[HSE06 ΔSCF] HfO2/SiO2 on (001) Si0.5Ge0.5 coherently strained to silicon, Hf atom (bonded to 7 O at 2.07 to 2.30 Å; 4.0 Å into the amorphous HfO2 from the SiO2/HfO2 interface nearest the channel's upper face) in a stack (remark: atoms' shifts narrowly missed their lab check; one small model of the interface; the alloy is an ordered stand-in; a final state kept from drawing electrons into an empty level; the frozen core made Hf's shifts 21% too large in test molecules): core-level Hf 4f binding-energy shift (relative to the mean line inside the amorphous HfO2) = 0.07 eV
[HSE06 ΔSCF] HfO2 on (001)-oriented Si, Hf atom (bonded to 5 O at 1.96 to 2.15 Å; 3.7 Å from the defect's centre; 2.3 Å into the amorphous HfO2 from the interface) at a Si vacancy (charge 0; 0.4 Å into the Si from the interface) in a stack (remark: atoms' shifts narrowly missed their lab check; one small model of the interface; the frozen core made Hf's shifts 21% too large in test molecules): core-level Hf 4f binding-energy shift (relative to the same atom without the defect) = 0.40 eV
[r2SCAN ΔSCF] beta-Si3N4 (#176), B_{Si}-Hf_{Si} complex, charge -1, atom: Hf with 5 N at 1.97 to 2.60 Å, part of the defect (remark: such values missed their lab check, which had only other elements; the frozen core may make Hf's shifts 10 to 20% too large): core-level Hf 4f binding-energy shift (relative to Hf on Si's site at charge 0) = -0.57 eV, initial-state part of the Hf 4f shift (relative to Hf on Si's site at charge 0) = -0.55 eV, final-state (screening) part of the Hf 4f shift (relative to Hf on Si's site at charge 0) = -0.02 eV
[HSE06 ΔSCF] bilayer of a-HfO2 on top of a-In2O3, Hf atom (bonded to 6 O at 2.02 to 2.23 Å; 3.3 Å from the defect's centre; 0.6 Å into the amorphous HfO2 from the interface) at an O vacancy with added N (charge +5; 1.6 Å into the amorphous In2O3 from the interface) in a stack (remark: atoms' shifts narrowly missed their lab check; one small model of the interface; includes a wider rearrangement of the stack; atoms move off their sites; the frozen core made Hf's shifts 21% too large in test molecules): core-level Hf 4f binding-energy shift (relative to the mean line inside the amorphous HfO2 without the defect) = 0.60 eV
[r2SCAN ΔSCF on HSE06 geometries] amorphous HfO2 on amorphous InGa3Zn2O8, Hf atom (bonded to 6 O at 2.04 to 2.24 Å; 3.4 Å from the defect's centre; at the interface) at an O vacancy with added N (charge +3; spin moment 2 μB; 0.1 Å into the amorphous HfO2 from the interface) in a stack (remark: atoms' shifts narrowly missed their lab check; one small model of the interface; the mean of any spin-split line; includes a wider rearrangement of the stack; atoms move off their sites; the frozen core made Hf's shifts 21% too large in test molecules): core-level Hf 4f binding-energy shift (relative to the mean line inside the amorphous HfO2 without the defect) = 0.29 eV
[PBEsol ΔSCF on HSE06 geometries] bilayer of a-HfO2 on top of a-In3GaZn2O8, Hf atom (bonded to 7 O at 2.03 to 2.30 Å; bonded to the added O; 3.2 Å into the amorphous HfO2 from the interface) at interstitial O (charge -2; 2.7 Å into the amorphous HfO2 from the interface) in a stack (remark: atoms' shifts narrowly missed their lab check; one small model of the interface; includes a wider rearrangement of the stack; atoms move off their sites; the frozen core made Hf's shifts 21% too large in test molecules): core-level Hf 4f binding-energy shift (relative to the mean line inside the amorphous HfO2 without the defect) = -0.19 eV, initial-state part of the Hf 4f shift (relative to the mean line inside the amorphous HfO2 without the defect) = -0.18 eV, final-state (screening) part of the Hf 4f shift (relative to the mean line inside the amorphous HfO2 without the defect) = -0.01 eV
[LAK ΔSCF on r2SCAN geometries] W(110)/a-HfO2/W(110) stack with 6.2 extra O atoms per nm², Hf atom (bonded to 6 O at 2.03 to 2.37 Å and 1 H at 2.17 Å; bonded to the added H; 3.0 Å into the amorphous HfO2 from the electrode's outer plane) at H on O's site (1.3 Å outside the electrode's outer plane) in a stack (remark: atoms' shifts narrowly missed their lab check; one small model of the interface; the stack has a lower, rebuilt form; without the defect, a final state screened by an electron from the metal, up to 1 eV under the poorly screened one; a final state screened by an electron from the metal, up to 1 eV under the poorly screened one; the frozen core made Hf's shifts 21% too large in test molecules): core-level Hf 4f binding-energy shift (relative to the same atom without the defect) = -0.22 eV